Within optB88-vdW, As replacing Sb in Hf3Sb (hafnium antimonide) (No. 1) (1 out of 8) is found to have a density of states within about 0.4 eV of the Fermi level of 0.653 states/eV per atom. Within r²SCAN, Fe replacing Ni in intermetallic CoPt4Ni4 (No. 139) (1 out of 12) is found to have a density of states within about 0.4 eV of the Fermi level of 0.930 states/eV per atom, a spin polarisation near the Fermi level of -56.95 %, a net spin moment of the cell of 22.76 μB and a largest spin moment on one atom of 3.340 μB. Nb substituting for Zr in ZrIr5P (P4/mmm) (1 in 4) was studied in LDA, where its density of states within about 0.4 eV of the Fermi level equals 0.567 states/eV per atom. Within HSE06, Tl substituting for In (next to 4 In and 3 Ni) in Pd3Ni3In14 (R3m) (1 in 28) is found to have a density of states within about 0.4 eV of the Fermi level of 0.203 states/eV per atom. Within HSE06, intermetallic Pt7Ag5 (No. 12) is found to have a density of states within about 0.4 eV of the Fermi level of 0.428 states/eV per atom. Within r²SCAN, a neutral Sn antisite on the Si site in SnGeSi (No. 164) (supercell of 24 atoms) is found to have a density of states within about 0.4 eV of the Fermi level of 0.187 states/eV per atom. La2Au4GaSi3 (lanthanum gold gallium silicide) (No. 21) was studied in HSE06, where its density of states within about 0.4 eV of the Fermi level equals 0.290 states/eV per atom. Within HSE06, Zr replacing Y in intermetallic YSc7 (No. 225) (1 out of 4) is found to have a density of states within about 0.4 eV of the Fermi level of 1.365 states/eV per atom. Cu3PtCo4O8 (R-3m) was studied in r²SCAN (remark: doubtful), where its density of states within about 0.4 eV of the Fermi level equals 0.214 states/eV per atom. MgMnIn4Se5S3 (No. 1) was studied in PBEsol, where its density of states within about 0.4 eV of the Fermi level equals 0.138 states/eV per atom, its spin polarisation near the Fermi level equals 59.43 %, its largest spin moment on one atom equals 4.064 μB and its energy of mixing from MgMnIn4S8 and MgMnIn4Se8 in the R3m structure equals 12.04 meV/atom. A neutral Sn vacancy (4-fold site) in LaPdAgSn2 (P4/nmm) (30-atom cell) was studied in r²SCAN, where its density of states within about 0.4 eV of the Fermi level equals 0.446 states/eV per atom. Within HSE03, intermetallic Ba2Ag (No. 164) is found to have a density of states within about 0.4 eV of the Fermi level of 0.980 states/eV per atom. A neutral Mo vacancy defect (site 4 of 4) in intermetallic NbMo15 (No. 221) (supercell of 32 atoms) was studied in HSE06, where its density of states within about 0.4 eV of the Fermi level equals 0.452 states/eV per atom. Within mBEEF, SrNi3Si2 (strontium nickel silicide) (No. 194) is found to have a density of states within about 0.4 eV of the Fermi level of 0.440 states/eV per atom. Within HSE06, intermetallic Nb6WRh (No. 200) is found to have a density of states within about 0.4 eV of the Fermi level of 0.744 states/eV per atom. NpSb2 (neptunium antimonide) (No. 64) was studied in PBEsol, where its density of states within about 0.4 eV of the Fermi level equals 2.271 states/eV per atom, its spin polarisation near the Fermi level equals 85.02 % and its largest spin moment on one atom equals 3.513 μB. In the lab, it shows an ordered moment of 1.9 μB (LaSb2 type, for Np).